Calculated properties

With r2SCAN+rVV10, we obtain for the etch step (*O)3Si(OCH3) + H2O(g) → (*O)2Si(OCH3)(OH) + *OH (H2O breaking the Si-O back bond) on α-cristobalite SiO2(101) with 4.9 OCH3 per nm² (1.63 nm² cell) a vacuum-aligned HOMO level of the starting slab of -6.72 eV, a LUMO level of the slab before the etch step (E<sub>vac</sub> = 0) of -0.48 eV and a change in the slab's outward dipole per simulation cell on going from the unreacted surface to the saddle point of 0.08 e Å.